{"compound": "V2N", "space_group": "P-31m", "system": "In migration by the vacancy mechanism, on V's site, paired with a vacancy of V", "method": "optB86b-vdW on r2SCAN geometries", "remark": "the same calculation in r2SCAN missed its lab check", "diffusion activation energy at constant vacancy concentration [eV]": 2.22}